Crystal	Space group	System	Method	Remark	Result
Co₅PtAl₆	No. 65	neutral Al_Co (site 3 of 3), pure-element reservoirs, 36-atom supercell	hybrid DFT (HSE06)	doubtful: it includes the strain energy of another functional's geometry	formation enthalpy 0.75 eV
Sc₂Au₃In	No. 164	(101̄0) facet, d_slab = 12.3 Å	r²SCAN+SOC	-	electron work function 4.05 eV
Sn5Te6	C2/m	-	DFT-LDA	-	density of states N(E) averaged over approximately EF ± 0.4 eV 0.525 states/eV per atom
Au₃Cu₂	No. 139	Li_Cu, substituted fraction x = 1/10	hybrid DFT (HSE06)	doubtful: it includes the strain energy of another functional's geometry	energy of substitution -0.95 eV
Mg3ScZn8	P3m1	neutral Zn vacancy (site 1 of 4), 36-atom cell, from the pure elements	BEEF-vdW	doubtful: it includes the strain energy of another functional's geometry	formation enthalpy 0.51 eV
Y₆AsN₂S₂	No. 12	(110) facet, d_slab = 15.9 Å	hybrid DFT (HSE06)	doubtful: it includes the strain energy of another functional's geometry	γ_surf 1.05 J/m2
Sc₃NiCu₂	No. 65	-	DFT-LDA	-	density of states N(E) averaged over approximately EF ± 0.2 eV 0.737 states/eV per atom
MgLaZnIn	No. 216	Hg_In, doped with 25% mercury	SG4	-	calculated HOMO-LUMO energy gap ΔEHL 0.000 eV